First-principles data

ωB97M-V/SMD//B3LYP-D4 with no outer waters run on the aqueous half-reaction [VOF2(OH)(H2O)2] + H⁺ + e⁻ ⇌ [VOF2(H2O)3] (remark: this method missed its lab check; the method's mean absolute error on like measurements is 0.49 V) finished: standard electrode potential vs SHE = 1.17 V
PBE0-D3(BJ)/SMD//B3LYP-D4 with no outer waters and a literature proton hydration energy run on aqueous half-reaction [Cu(C2H4NO2)(H2O)4]⁺ + e⁻ ⇌ [Cu(C2H4NO2)(H2O)] + 3 H2O, ligand, in any protonation state: glycinate (remark: the same calculation in ωB97M-V/SMD missed its lab check; the method's mean absolute error on like measurements is 0.38 V) finished: standard electrode potential vs SHE = 0.15 V
r2SCAN-D4/SMD//B3LYP-D4 with 12 explicit outer waters run on aqueous half-reaction [Cu(C2H4N4)(H2O)5]²⁺ + e⁻ ⇌ [Cu(C2H4N4)(H2O)2]⁺ + 3 H2O, ligand, in any protonation state: 3-amino-1,2,4-triazole (remark: the method's mean absolute error on like measurements is 0.30 V; a structure keeps a stray imaginary mode) finished: standard electrode potential vs SHE = 0.18 V
PBE0-D3(BJ)/SMD//B3LYP-D4 with no outer waters and a literature proton hydration energy run on [VOF2(H2O)3]⁺(aq)/[VOF2(H2O)3](aq) half-cell (remark: the same calculation in ωB97M-V/SMD missed its lab check; the method's mean absolute error on like measurements is 0.38 V) finished: standard electrode potential vs SHE = 1.55 V
r2SCAN-D4/SMD//B3LYP-D4 with no outer waters run on aqueous half-reaction [RuO(OH)4] + H2O + 2 H⁺ + 2 e⁻ ⇌ [Ru(OH)4(H2O)2] (remark: the same calculation in ωB97M-V/SMD missed its lab check; the method's mean absolute error on like measurements is 0.26 V) finished: standard electrode potential vs SHE = 0.54 V
ωB97M-V/C-PCM//B3LYP-D4 with no outer waters and a literature proton hydration energy run on [Co(SO4)(H2O)5]⁺(aq)/[Co(SO4)(H2O)5](aq) half-cell, ligand, in any protonation state: sulfate (remark: the same calculation in ωB97M-V/SMD missed its lab check) finished: standard electrode potential vs SHE = 2.61 V
ωB97M-V/SMD//B3LYP-D4 with 12 explicit outer waters run on aqueous half-reaction [Ce(C4H4O6)(H2O)6]²⁺ + e⁻ ⇌ [Ce(C4H4O6)(H2O)6]⁺, ligand, in any protonation state: L-tartrate (remark: the method's mean absolute error on like measurements is 0.19 V) finished: standard electrode potential vs SHE = 1.69 V
PBE0-D3(BJ)/SMD//B3LYP-D4 with no outer waters and a literature proton hydration energy run on aqueous half-reaction [AuCl(H2O)3]²⁺ + 2 e⁻ ⇌ [AuCl(H2O)] + 2 H2O (remark: the same calculation in ωB97M-V/SMD missed its lab check; the method's mean absolute error on like measurements is 0.38 V) finished: standard electrode potential vs SHE = 1.99 V
ωB97M-V/C-PCM//B3LYP-D4 with no outer waters run on aqueous half-reaction [Ir(OH)6]²⁻ + H⁺ + e⁻ ⇌ [Ir(OH)5(H2O)]²⁻ (remark: the same calculation in ωB97M-V/SMD missed its lab check) finished: standard electrode potential vs SHE = 0.05 V
ωB97M-V/SMD//B3LYP-D4 with 12 explicit outer waters run on aqueous half-reaction [Ru(C2H3O2)(H2O)5]²⁺ + e⁻ ⇌ [Ru(C2H3O2)(H2O)5]⁺, ligand, in any protonation state: acetate (remark: the method's mean absolute error on like measurements is 0.19 V; a structure keeps a stray imaginary mode) finished: standard electrode potential vs SHE = 0.16 V
PBE0-D3(BJ)/SMD//B3LYP-D4 with no outer waters and a literature proton hydration energy run on aqueous half-reaction [CoCl3(H2O)3] + e⁻ ⇌ [CoCl3(H2O)3]⁻ (remark: the same calculation in ωB97M-V/SMD missed its lab check; the method's mean absolute error on like measurements is 0.38 V) finished: standard electrode potential vs SHE = 1.90 V
LC-ωPBE-D3(BJ)/SMD//B3LYP-D4 with no outer waters and a literature proton hydration energy run on aqueous half-reaction [Fe(OH)(H2O)5]²⁺ + e⁻ ⇌ [Fe(OH)(H2O)5]⁺ (remark: the same calculation in ωB97M-V/SMD missed its lab check; the method's mean absolute error on like measurements is 0.44 V) finished: standard electrode potential vs SHE = 1.01 V